Calculated properties

r2SCAN, with faces that a learned potential relaxed and DFT didn't predicts that Ca5Sb3 (P63/mcm) (face: (0 0 1)) has an E_form of a 5 nm particle from MLFF-relaxed slabs not re-relaxed in DFT of -1.006 eV per atom.
r²SCAN predicts that the (221) surface of PtAg3 (Pm-3m) has a surface energy σ of 1.2 J/m2.
r²SCAN predicts that a neutral N vacancy in Y2AlN3 (C2/c) has a change in net spin moment caused by a single vacancy of 0.00 μB.
HSE predicts that MgScO(BO₃) (#62) has a calculated band gap of 5.8 eV.
HSE predicts that HfV2O7 (R-3m) has a calculated smallest direct band-gap energy Eg,dir of 4.04 eV.
r²SCAN predicts that VWO₄ (#60) (remark: the magnetic order is undecided) has a magnetization M of 0.0 μ_B/atom.
GGA-PBEsol gives T2-MgAl₂C₂ a bulk modulus K of 138 GPa.
r2SCAN+U predicts that the BaMnO₂ (011̄2) surface (#152) has a surface energy σ of 0.9 J/m2.
r2SCAN+U predicts that FeTi5Sn2O16 (C2/m) has a formation energy per atom of -2.7 eV per atom.
HSE predicts that ThZr₂N₄ (#63) has a magnetization M of 0.0 μ_B/atom.
r²SCAN predicts that the hexagonal magnesium boronitride (101̄0) surface has an ionization potential of 3.8 eV.
HSE gives CeIn₄Al₃(BO₃)₈ (#148) a formation energy per atom of -2.5 eV per atom.
RPA, on RPBE's structures gives the Rh₇Sn (111) surface (#225) an E_ads^RPA(CO) of -1.60 eV.
the study of a defect (r2SCAN+rVV10, against HSE06's band edges) predicts that La replacing Sr in Ruddlesden-Popper distrontium titanate has an E_form (mid-gap Fermi level, growth conditions favoring the defect) of -2.25 eV.
RPBE gives Sr2Ca2YbC3P2 (Pnma) a DFT-RPBE adsorption energy E_ads of N of 0.39 eV.
r2SCAN+rVV10 predicts that MnIn31As31Se (Cm) has a largest local moment of 4.16 μB, a net magnetization of 0.00 T and an E(lowest non-FM order) − E(FM) of -2 meV per magnetic atom.
HSE gives Be₂InPN₄ (#121) a calculated smallest direct band-gap energy Eg,dir of 4.57 eV and a calculated electronic band gap Eg with SOC included of 4.09 eV.
HSE predicts that CsScTeSe (#164) has a calculated band gap of 1.1 eV.
r²SCAN predicts that Hf₂Ta₃Si₄ (#62) has a mass per unit volume of 11.49 g/cc, an energy relative to the most stable decomposition products of 10 meV per atom, a cohesive energy of 6.94 eV per atom and a density of states at the Fermi level of 0.33 per eV per atom.
RPA on RPBE's orbitals, for r2SCAN+rVV10's lowest face predicts that LiAlC (F-43m) has a surface energy γ (RPA) of 1.67 J/m2.
r²SCAN predicts that Fe₂BeB₂ (#127) has a magnetization M of 0.0 μ_B/atom.
r²SCAN gives Pd4Sb (R-3m) a magnetization M of 0.0 μ_B/atom.
r²SCAN gives Ti3InB (Pm-3m) a formation energy per atom of -0.5 eV per atom.
HSE gives Hg₂Nb₂O₇ (#227) a calculated band gap of 2.0 eV. In the lab, Hg2Nb2O7 (Fd-3m) shows a band gap of 1.8 eV (n-type electrode).
r²SCAN predicts that the Ba₅O₄Te (131) surface (#63) has a surface energy σ of 0.4 J/m2.
r2SCAN+rVV10 gives Ba5Pb3 (P63/mcm) a mass per unit volume of 6.02 g/cc, a cohesive energy of 3.22 eV per atom and a density of states at the Fermi level of 0.95 per eV per atom.
r²SCAN predicts that CsKSi2 (I41/acd) has a formation energy per atom of -0.1 eV per atom.
r2SCAN+U predicts that Mg₃Fe₈Cr(SO₄)₈F₈ (#2) has a mean atomic volume of 12 Å³ per atom.
r²SCAN gives the BiCu₃Al₄O₁₂ (100) surface (#204) a surface energy σ of 2.0 J/m2.
r²SCAN predicts that the neutral O vacancy in RbNbTeO₆ (#46) has a change in net spin moment caused by a single vacancy of 0.00 μB.
r²SCAN gives Nb₂CoSi₂ (#71) a mass per unit volume of 7.12 g/cc, an energy relative to the most stable decomposition products of -1 meV per atom, a cohesive energy of 6.07 eV per atom and a density of states at the Fermi level of 0.56 per eV per atom.
a fit to the RPA's screening (on r2SCAN's bands) gives Li₃TlF₆ (#14) an inverse screening length of 1.40 Å⁻¹.